[r²SCAN] MnAu2Zn6 (C2/m): mean Bader charge on manganese atoms = 0.77 e, mean Bader charge on gold atoms = -0.93 e, mean Bader charge on zinc atoms = 0.18 e
[r²SCAN] rhombohedral Al₃AgGd₂ (R3̄m, rhombohedral): density of states at the Fermi level = 0.49 per eV per atom
[r²SCAN] tetragonal AuNb₂Hf₂ (I4/mmm, tetragonal): minimum Nb–Nb interatomic distance = 2.83 angstrom, nearest-neighbour bond length d(Hf–Au) = 2.94 angstrom
[r²SCAN] orthorhombic InPdBa (Pbcm, orthorhombic): barium 5d density of states at the Fermi energy per eV per barium atom = 0.57, palladium 4d density of states at the Fermi energy per eV per palladium atom = 0.15, indium 5s density of states at the Fermi energy per eV per indium atom = 0.055, indium 5p density of states at the Fermi energy per eV per indium atom = 0.61
[r²SCAN+U] monoclinic Co₂O₅P (C2/c, monoclinic): shear modulus G = 78.7 GPa, Young's modulus E = 202 GPa, ν = 0.28, ρ = 4.39 g cm⁻³, modulus of hydrostatic compression = 153 GPa, universal anisotropy = 0.13
[r²SCAN+rVV10] monoclinic BPN₃H₉ (P2₁/c, monoclinic): electron band mass = 0.62 mₑ
[r²SCAN] rhombohedral GaCuNiSr (R3m, rhombohedral): formation enthalpy = -0.31 eV atom⁻¹
[r²SCAN+U+rVV10 shifted to the HSE06 gap] cubic MoLiFr₂Br₆ (Fm3̄m, cubic): direct absorption onset at α = 10 μm⁻¹ = 3.92 eV, linear absorption coefficient (direct transitions, 589 nm) = 0.00 per μm, ideal solar cell efficiency for a 0.5 μm thick absorber with direct absorption only = 1.2 %
[r²SCAN] monoclinic AgMg₁₁Y (C2/m, monoclinic): number of electrons per f.u. not assigned to any atom = 4.47
[r²SCAN+rVV10] orthorhombic C₄H₂F₂N₂O₃ (P2₁2₁2₁, orthorhombic): mean Bader charge on carbon atoms = 1.62 e, mean Bader charge on hydrogen atoms = 0.53 e, mean Bader charge on oxygen atoms = -1.19 e, mean Bader charge on nitrogen atoms = -1.31 e, mean Bader charge on fluorine atoms = -0.66 e
[r²SCAN] hexagonal Sn₂ZnLa₆ (P6̄2m, hexagonal): C11 = 70.1 GPa, C12 = 26.1 GPa, C13 = 34.5 GPa, C33 = 76.7 GPa, C44 = 26.2 GPa
[r²SCAN+U] trigonal InFeAg₂O₄ (P3̄m1, trigonal): nearest-neighbour bond length d(Fe–O) = 2.07 angstrom, nearest-neighbour bond length d(Ag–O) = 2.08 angstrom, nearest-neighbour bond length d(In–O) = 2.15 angstrom
[r²SCAN] tetragonal Cu₉Pd₂Rh (P4/mmm, tetragonal): unscreened Drude plasma frequency ħω_p = 5.75 eV, smallest eigenvalue of the unscreened plasma frequency tensor = 5.66 eV, LSPR quality factor −ε′/ε″ (λ = 633 nm) = 0.51, solar absorptance at zero transmittance = 33 %, luminous transmittance T_lum for a 10 nm thin film = 26 %, spectral width of the indefinite-permittivity range = 0.00 eV
[r²SCAN] ZrAuGe2 (P4/nmm): formation enthalpy = -0.43 eV atom⁻¹
[r²SCAN] orthorhombic GaAuPd₄ (Cmmm, orthorhombic): C44 = 74.4 GPa, C55 = 31.8 GPa, C66 = 79.2 GPa
[HSE] triclinic C₈H₈Ag₂N₆O₁₁Zn (P1̄, triclinic): calculated electronic band gap = 3.80 eV